DFT results

When the W-vacancy pair (W(In)–V(Zn)) in indium gallium zinc oxide (P2/m) (Ga and Zn ordered in rows, charge 0, spin 1/2, on the In site with 6 O at a mean 2.19 Å, about C1 symmetry, nucleus: In with 6 O at 2.14 to 2.24 Å, 3.34 Å from the atom with the most spin) is calculated with DD-PBE0 on HSE06 geometries (remark: sensitive to the k-mesh), the e²Qq/h of ¹¹⁵In is 197 MHz and the Voronoi atomic spin population ρ is 0.011 electrons.
We ran r2SCAN on magnesium on the gallium site near the interface of Si3N4 on polar-face GaN (5.9 Å from the Si3N4/Ga-face GaN(0001) interface (interface 1), on the GaN side) (remark: one site in one model; shallow levels aren't counted) and found that its thermodynamically stable charge state for all Fermi levels in the GaN gap is -1 e.
We ran HSE06 on As in an interstitial position (As(i)) in zinc-blende ZnS (remark: a lower state may be missing; the host's gap may be too narrow; this method missed its lab check) and found that its E(1+/0) - E_VBM is 1.82 eV, its E_CBM - E(1+/0) is 1.55 eV, its E(0/1-) - E_VBM is 2.13 eV and its E_CBM - E(0/1-) is 1.25 eV.
When an Al atom (in C2H5Al; bonded to 2 C, and to 2 O of the surface) of the adsorbed product of the step O-AlMe2* + O → O-AlMe(CH2)* + OH (earlier: AlMe3 monomer binds at O-H and loses Me as CH4) on hydroxylated α-Al2O3(0001) (15.3 bridging OH/nm²) (θ = 0.73 nm⁻²) is calculated with r2SCAN ΔSCF on r2SCAN+rVV10 geometries (remark: not checked against measurements; the product may have lower forms), the E_B(Al 2p3/2) − E_B(Al 2p3/2, Al bonded to 3 C in gaseous AlMe3) is -2.08 eV, the initial-state component of the Al 2p3/2 core-level shift (CLS) with respect to Al bonded to 3 C in the free AlMe3 molecule is -1.05 eV and the screening part of the Al 2p3/2 shift with respect to Al bonded to 3 C in gaseous trimethylaluminium is -1.03 eV.